{"compound": "La4Se3O4", "space_group": "Amm2", "system": "(010) biaxial strain, ε = -0.8%", "method": "DFT (r2SCAN)", "remark": "without LO-TO splitting", "maximum zone-center phonon frequency (no LO-TO splitting) [cm-1]": 479}
{"compound": "ordered RhCd0.5Hg1.5", "space_group": "Cmmm", "method": "WC", "N(E) within ~0.2 eV of EF [states/eV per atom]": 0.379}